Calculated properties

With rev-vdW-DF2, we obtain for a neutral Ge-site vacancy (site 3 of 3) in Sn2Ge3SeTe4 (space group Cm, #8) (30-atom cell, from the pure elements) (remark: doubtful: it includes the strain energy of another functional's geometry) a defect formation enthalpy ΔH_f of 0.59 eV. With HSE06, we obtain for a neutral Ga vacancy (next to 1 Ga and 2 Si) in Ba3Ga4Si2 (space group C2/m) (27-atom cell, from the pure elements) (remark: doubtful: it includes the strain energy of another functional's geometry) a defect formation enthalpy ΔH_f of 1.92 eV. Calculations on a neutral P-site vacancy (next to 2 B) in GaB3N2P2 (space group Cm, #8) (32-atom cell, from the pure elements) with PET-OMat-S (machine-learned potential) (remark: doubtful: it includes the strain energy of another functional's geometry) yield a defect formation enthalpy ΔH_f of 1.24 eV. Calculations on a neutral Pb vacancy in MgPb2S2Se (space group I4/mmm) (30-atom cell, from the pure elements) with PBEsol yield a defect formation enthalpy ΔH_f of 2.23 eV. Calculations on a neutral Mo-on-Te antisite (site 2 of 4) in TaMo3S4Te4 (space group Pm) (24-atom cell, from the pure elements) with PET-OMat-S (machine-learned potential) (remark: doubtful: it includes the strain energy of another functional's geometry) yield a defect formation enthalpy ΔH_f of 3.63 eV. With PET-MAD-S 1.6 (machine-learned potential), we obtain for a neutral C vacancy (site 1 of 6) in Nb3WSi2C6 (space group P3m1) (36-atom cell, from the pure elements) a defect formation enthalpy ΔH_f of 2.18 eV. Calculations on a neutral interstitial O atom in Nb10Mo (space group C2/m, #12) (33-atom cell, Nb-rich) with MS0 (remark: doubtful: it includes the strain energy of another functional's geometry) yield a defect formation enthalpy ΔH_f of -3.69 eV. With r2SCAN, we obtain for a neutral interstitial O atom in In6NP5 (space group P3m1, #156) (36-atom cell, from the pure elements) a defect formation enthalpy ΔH_f of -1.11 eV. Calculations on a neutral Ga-site vacancy in InGaAl2N4 (space group I-42m, #121) (32-atom cell, from the pure elements) with LDA (remark: doubtful: it includes the strain energy of another functional's geometry) yield a defect formation enthalpy ΔH_f of 7.68 eV. With SevenNet-l3i5 (machine-learned potential), we obtain for a neutral Cd vacancy (site 3 of 5) in MgCd5S6 (space group P3m1) (48-atom cell, from the pure elements) a defect formation enthalpy ΔH_f of 3.09 eV. Calculations on a neutral As-on-Sn antisite in Y10Sn3As3 (space group P-62m) (32-atom cell, from the pure elements) with r2SCAN+D3(BJ) yield a defect formation enthalpy ΔH_f of -1.07 eV. Calculations on a neutral Sb-on-In antisite in InAlPSb (space group Pmc21) (32-atom cell, from the pure elements) with PBEsol yield a defect formation enthalpy ΔH_f of 1.41 eV. With TM, we obtain for a neutral Mo-on-Te antisite defect in ordered MoS1.5Te0.5 (space group Pmc21, #26) (24-atom cell, from the pure elements) (remark: doubtful: it includes the strain energy of another functional's geometry) a defect formation enthalpy ΔH_f of 4.25 eV. Calculations on a neutral Sn-on-Si antisite defect in SnGe2Si3N8 (space group R-3m, #166) (28-atom cell, from the pure elements) with PBEsol yield a defect formation enthalpy ΔH_f of 4.31 eV. With r2SCAN+D3(BJ), we obtain for a neutral S-on-Sn antisite defect (site 2 of 2) in Zr2Sn3S10 (space group P-3m1, #164) (45-atom cell, from the pure elements) a defect formation enthalpy ΔH_f of 3.37 eV. With PET-OMAD-S (machine-learned potential), we obtain for a neutral Rh-on-Sn antisite defect in YRh5SnP2 (space group P4/mmm, #123) (36-atom cell, from the pure elements) a defect formation enthalpy ΔH_f of 2.66 eV. With r2SCAN, we obtain for a neutral Y-site vacancy in Mg3Y3PdCuAl (space group P3, #143) (27-atom cell, from the pure elements) a defect formation enthalpy ΔH_f of 2.82 eV. Calculations on a neutral Ge-site vacancy (site 5 of 6) in SnGe6STe6 (space group Cm, #8) (42-atom cell, from the pure elements) with LDA (remark: doubtful: it includes the strain energy of another functional's geometry) yield a defect formation enthalpy ΔH_f of 0.86 eV. Calculations on a neutral Mn-site vacancy in MnIr2Co (space group P4/mmm, #123) (32-atom cell, from the pure elements) with r2SCAN yield a defect formation enthalpy ΔH_f of 2.99 eV. With HSE06, we obtain for a neutral native Sb interstitial in BaIn4Sb2 (space group C2/m, #12) (28-atom cell, from the pure elements) (remark: doubtful: it includes the strain energy of another functional's geometry) a defect formation enthalpy ΔH_f of 1.07 eV. Calculations on a neutral H interstitial in HfGe3O8 (space group C2/m) (36-atom cell, from the pure elements) with PBEsol yield a defect formation enthalpy ΔH_f of 1.01 eV. With PBEsol, we obtain for a neutral Ge-site vacancy in Ca3RhGa3Ge2 (space group P-62m, #189) (27-atom cell, from the pure elements) a defect formation enthalpy ΔH_f of 1.13 eV. With r2SCAN+D4, we obtain for a neutral Cu-site vacancy in CaAu10Cu2 (space group P-1, #2) (26-atom cell, from the pure elements) a defect formation enthalpy ΔH_f of 0.78 eV. With HSE06, we obtain for a neutral Si-site vacancy (site 1 of 3) in Ca2Cu4Si3P (space group P4mm, #99) (30-atom cell, from the pure elements) (remark: doubtful: it includes the strain energy of another functional's geometry) a defect formation enthalpy ΔH_f of 1.74 eV. With optB86b-vdW, we obtain for a neutral Ge-site vacancy in Ge2Si (space group I41/amd, #141) (30-atom cell, Ge-rich) (remark: doubtful: it includes the strain energy of another functional's geometry) a defect formation enthalpy ΔH_f of 2.89 eV. Calculations on a neutral O-site vacancy (next to 1 Cr and 2 Pd) in a sheet of CrPd2O6 (27-atom cell, from the pure elements) with HSE06 (remark: doubtful: it includes the strain energy of another functional's geometry) yield a defect formation enthalpy ΔH_f of 1.67 eV. With PBEsol, we obtain for a neutral O vacancy (site 1 of 2) in Ba5LaO6 (space group C2/m) (36-atom cell, from the pure elements) a defect formation enthalpy ΔH_f of 6.28 eV. With LDA, we obtain for a neutral Ca-on-Pt antisite defect (13-fold site) in Ba2CaPt7B2 (space group C2/m, #12) (36-atom cell, from the pure elements) (remark: doubtful: it includes the strain energy of another functional's geometry) a defect formation enthalpy ΔH_f of 1.31 eV. With r2SCAN+rVV10, we obtain for a neutral Ge-site vacancy in Sr3GeSe4 (space group Pmn21, #31) (32-atom cell, from the pure elements) (remark: doubtful: the cell, or its vacuum, may be too small for this result) a defect formation enthalpy ΔH_f of 1.31 eV. With MACE-MPA-0 (machine-learned potential), we obtain for a neutral In-on-Ni antisite defect in LiZrNiIn (space group F-43m, #216) (32-atom cell, from the pure elements) a defect formation enthalpy ΔH_f of 1.40 eV. With SevenNet-l3i5 (machine-learned potential), we obtain for a neutral native Pt interstitial in LaPt3Cu2 (space group P6/mmm, #191) (36-atom cell, from the pure elements) a defect formation enthalpy ΔH_f of 0.96 eV. Calculations on a neutral Pt-site vacancy in Hf5Pt3 (space group P63/mcm, #193) (32-atom cell, Pt-rich) with r2SCAN yield a defect formation enthalpy ΔH_f of 4.54 eV.